Calculated properties

clean Ir(111), surface Ir atom (bonded to 9 Ir, and to 2 C of the adsorbate; 0.1 Å above the adsorbate-free surface's top heavy atom; one of 2 alike) beside intact adsorbed benzene, adsorbed at a surface density of 0.98 × 10¹⁴ per cm² by r²SCAN on r²SCAN+rVV10 geometries -> Bader charge of Ir (ground state) 0.05 e, Bader charge of Ir (with the core hole, counting its charge) -0.11 e